First-principles data

pristine Si(001)(2×1), band of the Si-H stretch of SiH bonded to three Si (one mode per cell) at the reacting site after the step Si2H6(g) → Si2H5* + H* (at the two atoms of one dimer (bare Si and bare Si)), 2.4 nm² supercell; r²SCAN+rVV10 (remark: the product may have lower forms); average bond length for the stretching mode: 1.493 Å; bond-parallel Cartesian force constant k$_{∥}$ between the two bonded atoms: 16.0 eV/Å²